Compound, Symmetry, Functional, ρ [g/cm3], E_compound − E_competing phases [meV per atom], Energy of cohesion [eV atom⁻¹]
Cs2AgSbCl6 double perovskite, Fm-3m, r2SCAN+rVV10, 3.93, -13, 3.13